Simulation summary

tetragonal GdNbO4 by r²SCAN → average gadolinium spin moment with its induced spin polarisation included 7 Bohr magnetons
tetragonal CaO2SbU [I4mm, No. 107] by r²SCAN → magnitude of ms(U) with SOC 1.24 Bohr magnetons
tetragonal MgZnZr2 [P4mm, No. 99] by r²SCAN → plasma energy 3.73 eV, Fermi velocity vF (rms) 3.98 ×10⁵ m/s, interconnect figure of merit ρλ 15.3 ×10⁻¹⁶ Ω m², lowest Drude plasma frequency 2.44 eV, largest principal value of ωp 4.22 eV, ρλ product along the best axis 12.0 ×10⁻¹⁶ Ω m²
Rh2Pd3Pt3 [Immm] by r²SCAN → mean atomic volume 14.8 A^3/atom